DFT results

Calculations on the etch step F2(g) → F (on a further Si) + F (on the site's own Sn and its neighbour Si), with the surface's Sn-Si parted (the first reaction of F2 near the Sn-Si back bond of (*Si)2(*SiH)SnH; Sn in place of the reacting Si atom) on (2×1)-reconstructed Si(100) surface with each dimer atom capped by a single H (1.18 nm² surface cell) with r2SCAN+rVV10 yield a change in outward dipole moment per cell from the initial surface to the adsorbed products of -0.13 e Å.